We ran LAK on r²SCAN geometries on an O atom (bonded to 1 In and 3 Zn; 2.53 Å from the defect) (the higher in coupling of 2 such) at interstitial H (charge -1; as H on metal; nearest metals In at 1.9 Å, Zn at 1.9 Å, Zn at 2.4 Å, In at 2.5 Å and Ga at 3.2 Å) in amorphous In-Ga-Zn oxide (In:Ga:Zn = 5:1:6) (remark: such values missed their lab check; a learned potential made the glass; usually not the lowest form at this charge) and found that its ¹⁷O quadrupole coupling constant (C_Q) is 1.16 MHz.
When wurtzite Al0.75Sc0.25N doped with 16.7% La on the cation sites ((0001) growth plane, +3% biaxial strain, disorder represented by a single quasi-random Al28Sc12La8N48 supercell) is calculated with LDA (remark: the same calculation in r2SCAN+rVV10 missed its lab check), the optical dielectric constant normal to the c-axis is 6.26 and the ε∞ (E ∥ c) is 6.47.
We ran PBEsol on layered hexagonal (held flat) GaN with Lu on 50% of the cation sites (stress-free, one quasi-random Ga24Lu24N48 cell) (remark: not checked against measurements) and found that its total energy difference with respect to the wurtzite phase is 115.3 meV per formula unit.
When an In atom (with a share of the trapped electrons; neighbours O at 2.12, 2.20, 2.26, 2.28 and 2.32 Å; nearest metal Ga at 2.93 Å; 3.22 Å from the defect) at interstitial H (charge -1; as a hydroxyl; nearest metals Zn at 2.3 Å, In at 2.5 Å, In at 2.8 Å, Zn at 2.8 Å and Ga at 3.1 Å) in amorphous multicomponent oxide with In, Ga and Zn cations in a mole ratio of 1:1:2 is calculated with LAK on r²SCAN geometries (remark: such values missed their lab check, which had only other elements; a learned potential made the glass; it may ionize in a larger cell; metals trap two of the electrons, and in HSE06 such forms are almost never as stable as charge +1; includes a lasting rearrangement of the glass), the C_Q (e²qQ/h) of ¹¹⁵In is 102 MHz and the quadrupolar asymmetry parameter η_Q is 0.43.
When O migration by the interstitial mechanism in Ta [Im-3m] (under 1 bar of O2, as if the solution stayed dilute and no compound formed) is calculated with PBEsol + harmonic transition-state theory on rescaled r²SCAN geometries and vibrations (remark: the same calculation in r2SCAN missed its lab check on diffusivities; beyond the dilute limit, so only a formal value), the base-10 logarithm of the permeability in atoms per meter per second at 100 °C is 55.4, the base-10 logarithm of the permeability in atoms per meter per second at 400 °C is 38.6 and the base-10 logarithm of the permeability in atoms per meter per second at 800 °C is 30.9.
We ran r²SCAN on an In atom (neighbours O at 2.06, 2.07, 2.10 and 2.13 Å; nearest metal Ga at 3.27 Å; 4.16 Å from the defect) at an O vacancy (charge +1; the missing O was bonded to 1 In, 1 Ga and 1 Zn; nearest metals In at 2.0 Å, Ga at 2.1 Å, Zn at 2.2 Å, Ga at 3.3 Å and Ga at 3.7 Å) in amorphous multicomponent oxide with In, Ga and Zn cations in a mole ratio of 1:4:1 (remark: a learned potential made the glass; this form is never the stable one in HSE06) and found that its s contribution to the local spin moment in the PAW sphere is 0.001 electrons, its p contribution to the atom's net spin in its projector augmented-wave (PAW) sphere is 0.000 electrons and its d-orbital spin population in the atom's PAW sphere is 0.000 electrons.
We ran transition-state theory on optB88-vdW//r²SCAN+rVV10 on the reaction O-H* + Ru(EtCp)2 → O-Ru(EtCp)* + EtCpH (Ru(EtCp)2 = bis(ethylcyclopentadienyl)ruthenium) at a full inhibitor layer of (dimethylamino)trimethylsilane (bound by SiMe3(NMe2) + H* → SiC3H9* + C2H7N; 3.4 per nm²) on a-InGaZnO4 with an OH site density of 6.9 sites/nm² (cell footprint 1.16 nm², gas pressure set to 10 Pa) (remark: not checked against measurements; crowded by its periodic images; from a constrained structure, not a true saddle; one patch of a glass that a learned potential made; the slab has a lower form; with estimated vibrations) and found that its activation energy of the reaction from the adsorbed state, from the local Arrhenius slope at 250 °C is 5.08 eV and its log10 of the surface reaction rate constant relative to the adsorbed state, k in s⁻¹, T = 250 °C is -36.3.
When one Ar atom in amorphous Nb2O5 (at one cell's lowest site, centred 2.73 Å from the nearest atom of the undisturbed glass, closest contact Ar to O 2.88 Å) is calculated with r²SCAN+rVV10 (remark: not checked against measurements; a learned potential made the glass), the insertion energy (from the gas phase, negative when bound) is 0.05 eV and the ZPE term in the dissolution energy is 0.02 eV.